Al₂As₅B₄P (space group Cm, #8) | HSE | mean bond length at the As site for 3-fold coordination: 2.177 Å | mean bond length at the P site for 3-fold coordination: 2.048 Å
AsBiCs₂Ga₂O (space group Cm, #8) | HSE | mean bond length at the As site for 3-fold coordination: 2.593 Å | mean bond length at the Bi site for 3-fold coordination: 2.780 Å
As₃Bi₂P₃S₁₂ (space group Pm, #6) | r2SCAN+D3(BJ) | mean bond length at the As site for 3-fold coordination: 2.376 Å | mean bond length at the P site for 3-fold coordination: 2.253 Å
As3P (space group P-1) | r2SCAN+D3(BJ) | mean bond length at the As site for 3-fold coordination: 2.433 Å
AsBi₇S₁₂ (space group Pm, #6) | r2SCAN+D3(BJ) | mean bond length at the As site for 3-fold coordination: 2.411 Å | mean bond length at the Bi site for 3-fold coordination: 2.688 Å
As₂BiScSe₄Te₂ (space group Cm, #8) | r2SCAN+D3(BJ) | mean bond length at the As site for 3-fold coordination: 2.677 Å | mean bond length at the Bi site for 3-fold coordination: 2.817 Å